ordered Zr0.5Ti0.5S2 (P-3m1, #164) was studied in PET-OMAD-S+D3(BJ) (machine-learned potential), where its mean atomic volume equals 18.6 A^3/atom.
Within r²SCAN+D3(BJ), Mg6ZnGa (Pm-3) is found to have an E_form of -0.03 eV per atom.
Within GGA-PBEsol, WZrSi2 (P2_1/m, #11) is found to have a calculated band gap E_g of 0.00 eV.
Within HSE, PtSeTe (C2/m, #12) is found to have a calculated band gap E_g of 0.00 eV.
Within HSE, Ir2Al3 (P-3m1, #164) is found to have an E_form of -0.91 eV per atom.
Within GGA-PBEsol, Ir2Ag5 (C2/m, #12) is found to have a lowest optical phonon frequency at Γ (imaginary shown as negative) of 78.73 cm⁻¹.
Within LDA, In2GaPSb2 (I-4m2) is found to have a calculated band gap E_g of 0.00 eV.
Nb2N (P4_2/mnm, #136) was studied in GGA-PBEsol, where its D(E) averaged from about 0.2 eV below to about 0.2 eV above E_F equals 0.679 states/eV per atom, its directionally averaged bare plasma frequency equals 4.832 eV, its ħω_p,ab equals 4.856 eV, its unscreened plasma frequency along c equals 4.784 eV, its directionally averaged resistivity–mean free path product equals 9.077 10⁻¹⁶ Ω m² and its basal-plane ρλ equals 9.274 10⁻¹⁶ Ω m².
Within r²SCAN, CaCo2SiSb (Fmm2) is found to have a mean atomic volume of 17.0 A^3/atom.
SiSe2F5 (C2/m, #12) was studied in HSE06+D3(BJ), where its D(E) averaged from about 0.4 eV below to about 0.4 eV above E_F equals 0.087 states/eV per atom.
KNaHgTe2 (I-4m2, #119) was studied in WC, where its hole effective mass m_h* harmonically averaged over directions equals 0.096 m_e, its G_H equals 7.81 GPa, its isotropic Young's modulus in the Voigt–Reuss–Hill (VRH) scheme equals 21.02 GPa, its C11 equals 44.90 GPa and its C12 equals 9.47 GPa.
SrCdWMoO8 (I-4, #82) was studied in r²SCAN (remark: doubtful), where its hole effective mass m_h* harmonically averaged over directions equals 2.432 m_e.
YScInN3 (Imm2, #44) was studied in LDA, where its effective mass of electrons equals 0.39 m_e.
Within GGA-PBEsol, Fe5Sn (P-3m1, #164) is found to have a D(E) averaged from about 0.2 eV below to about 0.2 eV above E_F of 0.797 states/eV per atom, an electron spin polarization in an energy window around E_F of -22.93 % and a maximum local spin moment of 2.472 μB.
Within GGA-PBEsol, Ga7As6P (I-4m2) is found to have a mean atomic volume of 22.3 A^3/atom.
Within r²SCAN, Ba2LaBiO6 (Fm-3m, #225) is found to have a mean atomic volume of 17.3 A^3/atom.
Lu2PtAl3 (R-3m, #166) was studied in HSEsol, where its D(E) averaged from about 0.2 eV below to about 0.2 eV above E_F equals 0.487 states/eV per atom.
Ti4C2PS (P-6m2, #187) was studied in GGA-PBEsol, where its mean atomic volume equals 12.2 A^3/atom.
ZrTa2AlC2 (P63mc) was studied in r²SCAN, where its D(E) averaged from about 0.4 eV below to about 0.4 eV above E_F equals 0.286 states/eV per atom.
CaAuNiGe2 (I-4m2) was studied in PET-OMat-S (machine-learned potential), where its bulk modulus B_0 equals 78 GPa.
AgPdCuSn (I-4m2) was studied in r²SCAN, where its lowest optical phonon frequency at Γ (imaginary shown as negative) equals 77.12 cm⁻¹, its ab-plane electron-phonon resistivity at 300 K equals 10.69 μΩ·cm, its phonon resistivity ρ_ph parallel to c at T = 300 K equals 10.23 μΩ·cm, its λ_ep equals 0.447 and its electron mean free path (EMFP) at 300 K equals 9.092 nm.
Within LAK, ordered Zr2.5Ti0.5Sn (I4/mmm, #139) (+3% shear strain between [001] and [110]) is found to have a calculated band gap E_g of 0.00 eV.
CaAg2Ga4 (I4/mmm) was studied in HSE, where its mean atomic volume equals 19.5 A^3/atom.
Within LDA+SOC, Ba2PoTe (P4/mmm) is found to have a mean atomic volume of 41.9 A^3/atom.
Within r²SCAN, CaOsO4 (I4_1/a, #88) is found to have an effective mass of electrons of 2.13 m_e.
Within r²SCAN, Cs3Ag2Br (P4/mmm, #123) (on the lattice of Cs3Ag2I) is found to have a lowest optical phonon frequency at Γ (imaginary shown as negative) of 24.14 cm⁻¹.
MgZnO2 (Pmmn) was studied in GGA-PBEsol, where its mean atomic volume equals 9.5 A^3/atom.
Within r²SCAN, GeSi10C (P3m1) (-1% biaxial strain in the (0001) plane) is found to have an out-of-plane strain normal to (0001) of 0.399 %.
Within LDA, Li2Ag2SeTe (P-6m2, #187) (remark: doubtful: it relaxed to a cell whose proportions differ from the given one's by over 8%) is found to have an E_form of -0.48 eV per atom.
Within HSE, Na3Ta2NbO9 (Cmmm, #65) is found to have a mean atomic volume of 12.2 A^3/atom.
NSe2O (P-1, #2) (at 1 GPa) was studied in PET-OMat-S+D3(BJ) (machine-learned potential), where its mean atomic volume equals 17.1 A^3/atom.
ordered Mg0.6Zn0.4O (C2/m, #12) (-1.5% biaxial strain in the (010) plane) was studied in rigid-ion Morse (force field), where its lowest optical phonon frequency at Γ (imaginary shown as negative) equals 152.2 cm⁻¹.